DFT results

a 6-atom Mn cluster on Si(111), with one CH3 on each top Si atom, lowest form found, unreacted with the surface | r2SCAN+rVV10 (remark: this method missed its lab check; may include a change of the surface itself; rests on an intact structure that is metastable against reacting with the surface; its magnetic state differs between methods) | binding energy per atom against free atoms (positive if bound): 1.39 eV | energy to split into adsorbed clusters of 3 and 3 atoms: 3.42 eV
hydroxylated m-HfO2(-111) slab carrying 2.3 terminal OH and 2.3 bridging OH groups per square nanometre, reaction O-H* + SiH3Me → O-SiH2Me* + H2 (first ligand exchange), calculated in a cell of 1.31 square nanometers | r2SCAN+rVV10 (remark: not checked against measurements) | adsorption energy before reaction (negative if bound): -0.64 eV | reaction energy (from the separated reactants to the separated products): -1.07 eV | reaction energy (from the separated reactants to the separated products, at the best site found): -1.39 eV | reaction energy (from the separated reactants to the adsorbed products, before desorption): -1.28 eV | desorption energy of the gaseous product: 0.22 eV
α-quartz silica, aluminum atom occupying a silicon lattice site paired with a sulfur atom occupying an oxygen lattice site (AlSi–SO), charge +2, spin 1/2, about C1 symmetry, nucleus: O with 2 Si at 1.62 to 1.63 Å, 2.85 Å from the atom with the most spin | HSE06 | isotropic ¹⁷O hyperfine coupling a: -12.8 MHz | axial ¹⁷O hyperfine coupling b (A∥ = a + 2b): -4.30 MHz | quadrupole coupling eQVzz/h of ¹⁷O: -5.24 MHz | field-gradient asymmetry η: 0.29 | net spin on the atom (in its Voronoi cell): 0.029 electrons | net s spin on the atom (in its PAW sphere): 0.002 electrons
surface reaction NH3_ads → NH2_ads + H_ads on Ir(111) with 7.8 × 10¹⁴ cm⁻² of preadsorbed Cl, 1.03 nm² of surface per periodic cell | RPBE//rev-vdW-DF2 (remark: the layer rearranges into a higher form than its reference, and a lower one may exist; the search may have missed a lower arrangement of the layer) | activation barrier from the adsorbed reactant: 2.11 eV | reverse activation barrier from the separately adsorbed products: 0.55 eV | energy of the transition state relative to the gas-phase reactant: 1.26 eV | energy of the transition state less that on the clean surface, both relative to the gas: 0.62 eV
amorphous In-Zn oxide (In:Zn = 2:1), In atom (with a share of the trapped electrons; neighbours O at 2.09, 2.23, 2.28 and 2.32 Å; nearest metal Zn at 3.12 Å; 2.8 Å from the defect) at interstitial H (charge -1; as a hydroxyl; nearest metals In at 2.4 Å, In at 2.6 Å, Zn at 2.7 Å, Zn at 2.7 Å and In at 2.8 Å) | r²SCAN (remark: a learned potential made the glass; it may ionize in a larger cell; metals trap two of the electrons, and in HSE06 such forms are almost never as stable as charge +1) | gain of s electrons in the atom's sphere (relative to the same atom without the defect): 0.14
molybdenum [No. 229], cleavage fracture on a (100) plane decorated with Nb_Mo substitutional defects, 2.52 Nb atoms/nm² (1 per 4 primitive surface cells), charge-neutral supercell, cleaved between atomic layers 1.58 Å apart | r2SCAN+rVV10 on r2SCAN geometries (remark: the same calculation in r2SCAN missed its lab check; may be of another magnetic state; r2SCAN probably overstates the clean faces' magnetism) | change in the relaxed work of separation per Nb atom (its segregation energy from the crystal to the new surface, negative if it embrittles): -0.12 eV | relative change in the relaxed work of separation (from the pure crystal's): -0.7 %
GaN(0001) covered with ¾ Cl per top-layer Ga, recoil ejection of GaCl from the surface, collective outward-normal kick to GaCl including bridging ligands, 3 Ga-N, 1 Ga-Cl and 1 Cl-Ga surface bonds, Ga 2.12 Å below the highest atom, 1.05 nm² cell, 0 K | r2SCAN molecular dynamics (remark: not checked against measurements; may be off, as the trajectory didn't conserve energy well; it passes close to another atom; the threshold for a recoil of one of its atoms alone could be quite different) | threshold recoil energy (at which the Ga leaves as GaCl3): 8.50 eV
4H-silicon carbide [No. 186], vanadium atom occupying a silicon lattice site paired with a carbon vacancy, lowest formation energy configuration for each q | HSE06 (remark: the spin is unsure; not checked against measurements) | transition level above valence band (+1/0): 1.54 eV | pressure coefficient of the transition level's height above the valence band (+1/0): -7 meV/GPa | pressure coefficient of the transition level's depth below the conduction band (+1/0): 9 meV/GPa
dimerized Si0.5Ge0.5(100)-(2×1) with all dimer atoms singly capped by chlorine, etch step (*Si)SiCl3 → *SiCl + SiCl2(g) (SiCl2 leaving; once the site has reacted with 2 HCl), at the Si initially bonded to Cl at 2.04, 2.04 and 2.04 Å and to Si at 2.38 Å, breaking its 2.04 Å and 2.38 Å bonds, 1.22 nm² cell | rev-vdW-DF2//r2SCAN+rVV10 (remark: r2SCAN+rVV10 missed its lab check on desorption; includes the strain of a crowded layer; may include the relief of strain in an etched pit; one random arrangement of the alloy) | reaction energy (to the separated products): 1.34 eV | desorption energy of the gaseous product: 0.35 eV
fluorinated m-ZrO2(001) (7.5 bridging F nm⁻²) after exchange of 1.9 O nm⁻² for 2 F apiece, reaction O(surface) + 2 HF(g) → 2 F(surface) + H2O(g), simulation cell with a 1.07 nm² cross-section parallel to the surface | RPA@PBEsol//r2SCAN+rVV10 (remark: not checked against measurements; a rebuilt layer, which a real surface needn't reach) | mean reaction energy (from zero up to this coverage): -1.54 eV
clean rutile SnO2(110) slab, ordered monolayer of the carboxylic acid C13H26O2 (R-COOH → RCOO* + H*, R = dodecyl, H* on a surface anion) | r2SCAN+rVV10 on rev-vdW-DF2 geometries (remark: this kind of calculation missed its lab check; sensitive to the slab's thickness; at one density or more, not every molecule is bonded to the surface; at one density or more, protons moved, so the layer isn't quite the equation's product) | packing density with the lowest energy per molecule (out of 2.33, 3.11 and 4.66): 2.33 molecules/nm²
reactant complex of the gas-phase oxidative addition Ru(cod)(CO)2 + H2O → RuH(cod)(OH)(CO)2, singlet; cod: 1,5-cyclooctadiene | PW6B95-D3(BJ)//ωB97X-D3(BJ) (remark: not checked against measurements) | enthalpy at 298 K relative to the separated reactants: -20.2 kJ/mol
Ta at the Ir(111)/3C-SiC(111) coincidence interface with Si-terminated SiC, solute on the most compressed Ir site, one per 0.77 nm², 4:3 cell match, 30° rotation, SiC strain 1.9% and 1.9% | r²SCAN (remark: not checked against measurements; an idealized interface, with no sites tried inside the SiC) | segregation energy from a substitutional site in bulk Ir (negative if bound): -0.09 eV
Rh [Fm-3m], free-standing 1.21 nm thick (110) film, 9 atomic layers, with 9.8 N atoms/nm² adsorbed in an ordered layer on the top face, 300 K, current along [1-10], by projection on atomic spheres | r²SCAN (remark: magnetic here, unlike the bulk, perhaps spuriously; functionals differ widely on its moments) | share of the ballistic conductance (on the adsorbed N): 1.0 % | share of the ballistic conductance (layer 1 from the top): 9.0 % | share of the ballistic conductance (layer 2 from the top): 8.7 % | share of the ballistic conductance (layer 3 from the top): 14.0 % | share of the ballistic conductance (layer 4 from the top): 12.0 % | share of the ballistic conductance (layer 5 from the top): 10.2 %
Zn-O bond breaking in Zn(OH)(H2O)2-OSn(OH)3 by aqueous oxalic acid, (COOH)2, as a cluster model of an oxide of In, Ga, Zn or Sn (IGZO, ITO and the like), with 3 extra explicit water molecules and 1 M etchant, route where the new group first attaches to the metal | ωB97M-V/SMD//B3LYP-D4 (remark: this method missed its lab check; the metal has fewer neighbors than in many solids, so may react far more easily than its film; the metal may hold too few waters; ωB97M-V's barriers on metals are below measured ones; forms with a further bridge, which can be much lower, were left out) | Gibbs energy barrier at 25 °C (largest rise from the reactants or any minimum reached first): 9.8 kJ/mol | log10 of the Eyring rate per bond in s⁻¹ (25 °C, 1 mol/L of etchant): 11.1
clean MgO(100) slab, surface Mg atom (bonded to 5 O, and to F of the adsorbate; 0.2 Å above the adsorbate-free surface's top heavy atom; one of 2 alike) beside reacted NF3 (split into FN (on Mg and O) and 2 × F (on Mg)), adsorbate coverage of 0.71 per nm² | r2SCAN ΔSCF on r2SCAN+rVV10 geometries (remark: its lab check passed, but had no case like this; other products may be lower) | core-level Mg 2p3/2 binding-energy shift (relative to the substrate's own line): 0.56 eV | initial-state part of the Mg 2p3/2 shift (relative to the substrate's own line): 0.27 eV | final-state (screening) part of the Mg 2p3/2 shift (relative to the substrate's own line): 0.29 eV